crystal; system; theory; remark; preferred charge state with EF at the top of the valence band of monoclinic HfO2 [e]; charge state of lowest formation energy, Fermi level at the CBM of monoclinic HfO2 [e]
oxygen interstitial near the interface between monoclinic HfO2(001) and amorphous SiO2; 0.3 Å into the monoclinic HfO2 from interface 2, bonded to 2 Si at charge +2, bonded to 2 Si at charge -2; TASK; "one site in one model; shallow levels aren't counted; the defect moves or rebonds away from this site; its depth differs with its charge"; 2; -2